Calculated properties

crystal  space group  case  theory  electron affinity [eV]  expt.
Pb<sub>3</sub>Bi<sub>2</sub>Sb<sub>4</sub>Te<sub>12</sub>  -  isolated sheet  r2SCAN  4.26  -
(0 1 0) orthorhombic ordered Mg<sub>0.5</sub>Zn<sub>0.5</sub>O surface  Pmc2<sub>1</sub>  11.4 Å film  LDA  4.80  -
2H-SnS<sub>2</sub>  P-3m1  isolated sheet, 3 layers  PBE+D3  5.59  SnS2 (P-3m1): electron affinity 4.16 eV (single crystal, 300 K, slight surface contamination, possible band bending, XPS and IPES)
(0001) β-Si<sub>3</sub>N<sub>4</sub> surface  -  7.3 Å film  PW91  3.91  Si3N4 (amorphous): electron affinity 2.1 eV